{"compound": "tetragonal tantalum phosphide TaP", "space_group": "I4_1md", "system": "S atom occupying a P lattice site, substitution level 1/18", "method": "HSE06", "calculated gap between filled and empty levels [eV]": 0.000}
{"compound": "IrGaGe2", "space_group": "Cmcm", "system": "(001) surface, 11.7 Å film", "method": "r2SCAN+SOC", "surface energy [J/m2]": 0.79}
{"compound": "orthorhombic ruthenium iridium oxide RuIrO4", "space_group": "Cmmm", "system": "neutral missing O atom (next to 2 Ir and 1 Ru), 24-atom host supercell", "method": "r2SCAN", "mean outward shift of the defect site's first shell of neighbours [Å]": -0.091, "largest shift of a host atom [Å]": 0.098}
{"compound": "rhombohedral Zr3NbC2N2", "space_group": "R-3m", "system": "neutral Zr on the Nb site, 32-atom host supercell", "method": "r2SCAN", "mean outward shift of the defect site's first shell of neighbours [Å]": 0.037, "largest shift of a host atom [Å]": 0.038}
{"compound": "La4Au3Pb", "space_group": "Pmm2", "method": "PBEsol", "volume [Å³/atom]": 28.1}
{"compound": "tetragonal magnesium cobalt germanide MgCo4Ge6(001) slab", "space_group": "I-42m", "system": "12.9 Å thick layer", "method": "vdW-DF3-opt2", "remark": "doubtful: it includes the strain energy of another functional's geometry", "surface energy [J/m2]": 1.56}
{"compound": "rhombohedral CoCu2Al4 intermetallic", "space_group": "R-3m", "system": "neutral missing Cu atom, 28-atom host supercell", "method": "r2SCAN+rVV10", "density of states within about 0.4 eV of the Fermi level [states/eV per atom]": 0.409, "spin polarisation near the Fermi level [%]": -23.55, "net spin moment of the cell [μB]": 3.959, "largest spin moment on one atom [μB]": 1.131}
{"compound": "Os2SiGe", "space_group": "P21", "method": "HSE06", "onset of strong absorption (10 per μm) [eV]": 1.875, "reflectance at 589 nm [%]": 41.47, "refractive index at 589 nm": 4.525, "refractive index at 193 nm": 3.223, "extinction coefficient at 193 nm": 1.786}